| compound | symmetry | case | method | remark | result |
|---|---|---|---|---|---|
| OH-covered Cu2O(100) (5.6 bridging OH per nm²), a model for native Cu oxide | - | tetrakis(tert-butoxo)hafnium adsorbed, 1.43 nm² cell | optB88-vdW//r2SCAN+rVV10 | not checked against measurements; crowded by its periodic images; includes a rearrangement of the surface | molecular adsorption energy (negative if bound) -1.46 eV |
| rutile TiO2 with 2 Al_Ti and 1 V_O per 8-f.u. cell | - | lowest arrangement found, (110) film at +2% biaxial strain, space group Cm, the ideal rutile cell's axes a ≤ b | GGA-PBEsol | the same calculation in r2SCAN+rVV10 missed its lab check; the cell is polar, so this may be a frozen ferroelectric's response; r2SCAN+rVV10 missed a lab check of how strain shifts anatase's soft mode; undoped rutile TiO2 comes out much too soft | soft-mode frequency along a 129 cm-1; soft-mode frequency along b 129 cm-1; soft-mode frequency along c 144 cm-1; soft-mode share of the ionic permittivity along a 0.10; soft-mode share of the ionic permittivity along b 0.10; soft-mode share of the ionic permittivity along c 0.67 |
| gas-phase reaction ZnEt2(NMe3) → ZnEt2 + NMe3 | - | - | a collision-limit estimate on ωB97M(2)//PBE0-D3(BJ) | not checked against measurements; at the collision or kT/h limit | log10 of an upper bound on the high-pressure rate constant in s⁻¹ (200 °C) 13.0 |
| CoSi2 | Fm-3m | interstitial Mo | RPBE | not checked against measurements | formation energy relative to that of Mo's most stable site (extreme Co-rich limit, where a native defect costs no energy) 0.00 eV; formation energy relative to that of Mo's most stable site (extreme Si-rich limit, where a native defect costs no energy) 0.00 eV; formation energy relative to that of Mo's most stable site (chemical potentials midway between their two extremes) 0.00 eV |
| gaseous PtBr2(CO) | - | name: dibromo(carbonyl)platinum | ωB97M-V//ωB97X-D3(BJ) | - | Br 4p share of the orbital emptied by vertical ionization 70 %; Pt 5d share of the orbital emptied by vertical ionization 30 %; root-mean-square radius of the orbital emptied by vertical ionization 2.3 Å |
| Nb-doped SnO2 (P42/mnm, 3.12% of Sn sites substituted, 8.6×10²⁰ cm⁻³) | - | periodic array of neutral dopants, at the undoped r2SCAN lattice, no spin-orbit coupling | LAK on r2SCAN geometries | not checked against measurements; one dopant per cell can't show mixed charge states; dopant states pin the Fermi level, so the carrier count is an estimate | number of free electrons per dopant 0.30 |
| Na3Cu4S4 | Pbam | r2SCAN structure, axes c < a < b | GGA-PBEsol | - | product ρλ of resistivity and mean free path (constant mean free path, along a) 813 ×10⁻¹⁶ Ω m²; product ρλ of resistivity and mean free path (constant mean free path, along b) 835 ×10⁻¹⁶ Ω m²; product ρλ of resistivity and mean free path (constant mean free path, along c) 13.9 ×10⁻¹⁶ Ω m²; product ρλ of resistivity and mean free path (constant mean free path, from the conductivity's mean over directions) 40.4 ×10⁻¹⁶ Ω m² |
| α-Al2O3 | R-3c | vacancy of Al, charge +3, spin 2, about C1 symmetry, nucleus: O with 4 Al at 1.86 to 1.97 Å, 2.33 Å from the atom with the most spin | r2SCAN on HSE06 geometries | a lower, rearranged state exists; the state is in doubt; the ground state is unsure; in a test radical the isotropic part was over 25% off the all-electron value | isotropic ¹⁷O hyperfine coupling a -6.36 MHz; axial ¹⁷O hyperfine coupling b (A∥ = a + 2b) -5.01 MHz |
| H-covered AlN(0001) | - | neutral In atom on Al's site, H on three top atoms in four, 1.00 nm² cell | r2SCAN+rVV10 | includes a rearrangement of the surface; its k-points omit Γ, so the gap may be too wide | highest occupied level of the slab (with In in the top atomic layer (a covered site), relative to vacuum) -7.99 eV; lowest unoccupied level of the slab (with In in the top atomic layer (a covered site), relative to vacuum) -3.90 eV; highest occupied level of the slab (with In in the top atomic layer (a threefold site), relative to vacuum) -8.00 eV; lowest unoccupied level of the slab (with In in the top atomic layer (a threefold site), relative to vacuum) -5.52 eV |
| amorphous In-Ga oxide (In:Ga = 1:2) | - | O atom (neighbours Ga at 1.94 Å (which has 5 O), In at 2.04 Å (3 O), In at 2.29 Å (7 O); 4.13 Å from the defect) at an O vacancy (charge +1; the missing O was bonded to 1 In and 2 Ga; nearest metals Ga at 1.5 Å, Ga at 2.1 Å, In at 2.2 Å, Ga at 3.4 Å and Ga at 3.4 Å) | HSE06 on r2SCAN geometries | a learned potential made the glass; this form is never the stable one in HSE06 | net s spin on the atom (in its PAW sphere) 0.002 electrons; net p spin on the atom (in its PAW sphere) 0.052 electrons |
| 4H-SiC | P63mc | nearest-neighbor C_{i}–Al_{Si} pair, 4H polytype, charge +1, Cs symmetry, local vibrational mode: the only one, mainly a stretch of C-C | RPBE at r2SCAN's lattice | - | harmonic wavenumber 1785 cm-1 |
| C-adsorbed hcp Ru(11-20) surface with one C adatom per surface cell | - | 80 Å² surface cell | PBEsol + Boltzmann transport | the same calculation in r2SCAN missed its lab check | diffuseness 1 - p of electron scattering (share of drift momentum lost, 0 if specular) 0.708; added resistivity times thickness per surface of a thick film (averaged over current directions) 5.48 μΩ cm nm; added resistivity times thickness per surface of a thick film (current along [0001]) 2.90 μΩ cm nm; added resistivity times thickness per surface of a thick film (current along [1-100]) 8.06 μΩ cm nm; diffuse-scattering cross-section per defect 7.3 Å²; rise in resistivity times thickness over the clean surface's, scaled to one defect per nm² 0.56 μΩ cm nm |